Ba2 Fe1 O6 Sc1 in P4/mmm, tetragonal, two-up, one-down spin sequence by BEEF-vdW (remark: doubtful) => energy relative to the FM-initialized state 61.64 meV per Fe atom